r2SCAN predicts that YGa2Sn2 in Cmcm has a L* of 88, a CIE 1976 a* coordinate of 1, a color parameter b* of -1 and a C* (CIELAB color) of 2.